Computed values

Compound & System & Theory & Remark & Average back-bond ICOHP to Ge before surface modification (bonds that stay intact, surface Ge that receives 1 added Br) [eV] & Mean ICOHP of the intact Ge–Ge back bonds after modification, for surface Ge bonded to 1 added Br [eV] \\
\hline
Br-exchanged Ge(110):H (one H per top Ge atom) with 8.8 H per nm² converted to Br & 1.36 nm² slab cell & r2SCAN+rVV10 & a rebuilt layer, which a real surface needn't reach; from a provisional projection & -5.30 & -5.19 \\